DFT results

formula & space group & system & functional & remark & result & experiment \\
\hline
Ta$_{2}$AsP (010) surface & Imm2, No. 44 & d$_{slab}$ = 8.5 Å & PBE & - & DOS within ~0.2 eV of E$_{F}$ 0.673 states/eV per atom & - \\
TiTaC$_{2}$ & R$\bar{3}$m, No. 166 & neutral Ti vacancy ($\mathrm{V_{Ti}}$), supercell size: 28 atoms & PBEsol & - & mean outward relaxation of the nearest neighbours around the defect 0.061 Å; maximum change in position of a host atom 0.079 Å & - \\
MgO & Fm-3m & (110) surface, 16.5 Å film & PBE+D3(BJ) & - & E$_{vac}$ − E$_{CBM}$ 2.56 eV & MgO (Fm-3m): electron affinity 0.85 eV \\
PtPdSi$_{2}$ (100) surface & Pmn2$_{1}$, No. 31 & d$_{slab}$ = 5.3 Å & PBE & - & work function 4.73 eV & - \\
Mg$_{3}$ZnO$_{4}$ & R$\bar{3}$m, No. 166 & F substituting for O ($\mathrm{F_{O}}$) (next to 3 Mg and 3 Zn), 1 out of 16 & PBE & doubtful: it includes the strain energy of another functional's geometry & energy of substitution 1.12 eV & - \\
Ag$_{3}$Zn$_{3}$Ga$_{2}$ & Amm2, No. 38 & Li substituting for Zn ($\mathrm{Li_{Zn}}$) (site 1 of 2), 1 out of 12 & PBEsol & - & DOS within ~0.4 eV of E$_{F}$ 0.256 states/eV per atom & - \\
ZrCo$_{2}$ & Fd$\bar{3}$m, No. 227 & neutral Zr vacancy ($\mathrm{V_{Zr}}$), supercell size: 24 atoms & PBEsol & - & DOS within ~0.4 eV of E$_{F}$ 1.347 states/eV per atom & - \\
TiVO3 & R3c & Pb substituting for V, 12.5% Pb & r²SCAN & not the ground state & lattice constant a 5.160 Å; unit cell dimension c 13.95 Å; average distance from the dopant site to its 6 nearest neighbors 2.426 Å; volume change per atom 3.213 % & - \\
HfVN$_{2}$ (11$\bar{2}$0) surface & P$\bar{6}$m2, No. 187 & d$_{slab}$ = 5.9 Å & PBE & - & DOS within ~0.2 eV of E$_{F}$ 0.691 states/eV per atom & - \\
ZrPt$_{2}$Se$_{3}$Te$_{3}$ & Cm, No. 8 & two-dimensional (2D) nanosheet, 1 monolayer & r2SCAN+D3(BJ) & - & computed minimum direct energy gap 0.652 eV & - \\
Co2NiCu2 & P3m1 & Li substituting for Cu (site 4 of 4), 25% Li & PBEsol & doubtful & DOS within ~0.4 eV of E$_{F}$ 0.843 states/eV per atom; electron spin polarization in an energy window around E$_{F}$ -54.70 %; total spin moment m$_{s}$ of the cell 7.626 μ_B & - \\
CsICl2 & R-3m & Te substituting for I, 1 in 8 & RPBE & - & total spin moment m$_{s}$ of the cell 0.999 μ_B; largest atomic spin magnetic moment 0.391 μ_B & - \\
Ga$_{2}$AlAs$_{3}$ (010) surface & Imm2, No. 44 & d$_{slab}$ = 12.1 Å & SevenNet-l3i5 (machine-learned potential) & - & E$_{surf}$ 0.53 J m⁻² & - \\
Ti$_{3}$CrN$_{4}$ & P4/mmm, No. 123 & - & PBEsol & - & total magnetic moment per atom 0.27 Bohr magnetons per atom & - \\
Sn$_{2}$SiGeSe$_{6}$S$_{2}$ & - & two-dimensional (2D) nanosheet & MACE-MPA-0 (machine-learned potential) & - & formation enthalpy -0.29 eV per atom & - \\
ilmenite-type magnesium titanate (0001) surface & - & d$_{slab}$ = 18.5 Å & SevenNet-l3i5 (machine-learned potential) & - & E$_{surf}$ 0.99 J m⁻² & - \\
magnesium phosphide (11$\bar{2}$0) surface & P$\bar{3}$m1, No. 164 & d$_{slab}$ = 8.3 Å & PBEsol & - & E$_{surf}$ 0.94 J m⁻² & - \\
TaNbTe$_{2}$Se$_{2}$ & - & two-dimensional (2D) nanosheet & PBE & - & work function 5.20 eV & - \\
1T-chromium ditelluride & P$\bar{3}$m1, No. 164 & two-dimensional (2D) nanosheet, 3 monolayers & vdW-DF-C09 & - & DOS within ~0.2 eV of E$_{F}$ 0.543 states/eV per atom; electron spin polarization in an energy window around E$_{F}$ 54.45 %; largest atomic spin magnetic moment 2.708 μ_B & - \\
Mo$_{4}$S$_{3}$Se$_{2}$Te$_{3}$ & P3m1, No. 156 & Fe substituting for Mo ($\mathrm{Fe_{Mo}}$) (site 2 of 4), 1 out of 12 & LDA & doubtful: it includes the strain energy of another functional's geometry & energy of substitution 1.82 eV & - \\
Cs$_{2}$CdSe$_{2}$O$_{6}$ & R$\bar{3}$m, No. 166 & Al substituting for Cd ($\mathrm{Al_{Cd}}$), 1 out of 4 & PBEsol & - & lattice constant a 5.784 Å; unit cell dimension c 20.70 Å; average distance from the dopant site to its 6 nearest neighbors 1.973 Å; volume change per atom -1.416 % & - \\
Ga$_{2}$AlPAs$_{2}$ & Imm2, No. 44 & - & PBE & - & lattice constant a 4.005 Å; lattice constant b 12.01 Å; unit cell dimension c 5.658 Å & - \\
MnS2 & P-1 & - & PBE+D3(BJ) & doubtful: the gap is so narrow that the bands may be inverted & harmonic mean of the directional hole effective masses 1.200 m₀ & - \\
K$_{4}$ZnCSe (11$\bar{2}$0) surface & R3m, No. 160 & d$_{slab}$ = 8.3 Å & PBEsol & doubtful & DOS within ~0.2 eV of E$_{F}$ 0.265 states/eV per atom & - \\